{"formula": "WMoTeSe3", "sg": "Pmn21", "case": "(031) surface", "xc": "r2SCAN", "remark": "may be polar", "surface energy σ [J m-2]": 0.68}
{"formula": "TaMo2Te4", "sg": "P-1", "xc": "r2SCAN", "K0 [GPa]": 37}
{"formula": "KCaF3", "sg": "Pnma", "xc": "r2SCAN", "net magnetization [μB per atom]": 0.00}
{"formula": "orthorhombic lutetium fluoride", "xc": "r2SCAN", "mean specific surface energy of the Wulff polyhedron [J m-2]": 0.69, "proportion of the equilibrium particle surface occupied by the dominant facet type [%]": 44, "flatness of the equilibrium crystal shape": 1.06, "degree of elongation of the equilibrium particle shape": 1.25, "degree of sphericity of the equilibrium crystal habit": 0.88, "5 nm particle formation energy [eV per atom]": -4.324}
{"formula": "SrNi2Pt3", "sg": "No. 191", "xc": "r2SCAN", "K0 [GPa]": 154}
{"formula": "Ga33O47", "sg": "Pm", "xc": "r2SCAN", "K0 [GPa]": 155}
{"formula": "RbPd2Te2", "sg": "No. 139", "xc": "r2SCAN+rVV10", "D_calc [g/cm3]": 6.94, "E_compound − E_competing phases [meV/atom]": 98, "energy of cohesion [eV per atom]": 3.51, "D(EF) [per eV per atom]": 0.62}
{"formula": "m-Nb12O29", "xc": "r2SCAN", "K0 [GPa]": 169}
{"formula": "Ti4AlO2", "sg": "No. 194", "xc": "r2SCAN", "D_calc [g/cm3]": 4.75, "E_compound − E_competing phases [meV/atom]": 32, "energy of cohesion [eV per atom]": 5.77, "D(EF) [per eV per atom]": 0.32}
{"formula": "Nb7Pd4Pt12Au4", "sg": "No. 12", "xc": "r2SCAN", "E_form [eV per atom]": -0.59}
{"formula": "CuGa", "sg": "No. 187", "xc": "PBEsol", "cell volume per atom [Å3/atom]": 13.4}
{"formula": "PbAl4O8", "sg": "No. 12", "xc": "r2SCAN", "E_form [eV per atom]": -2.70}